Simulation summary

## gas-phase ion-pair formation e⁻ + MoCp2(OMe) → MoCp2⁺ + OCH3⁻ + e⁻
r²SCAN-D4//ωB97X-D3(BJ) results
remark: not checked against measurements
thermochemical threshold at 0 K: 7.12 eV

## sapphire (alumina), Mg_Al–H_i center, charge +1, spin 1/2, about C1 symmetry, nucleus: O with 3 Al at 1.88 to 1.99 Å, with the most spin
DD-PBE0 on HSE06 geometries results
remark: this charge is never the stable one
isotropic part of the ¹⁷O hyperfine tensor: -60.0 MHz
anisotropic part b of the ¹⁷O hyperfine interaction (A∥ = a_iso + 2b): -128 MHz
electric quadrupole interaction constant eQV_zz/h of O-17: -13.5 MHz
Voronoi atomic spin population ρ: 0.826 electrons